DFT results

NbTa₃In₂Li₂N₈ [C222]
functional: PBE
remark: doubtful: it includes the strain energy of another functional's geometry
mixing energy relative to LiInTa₂N₄ and LiInNb₂N₄ in the I4̄m2 structure: -13.38 meV per atom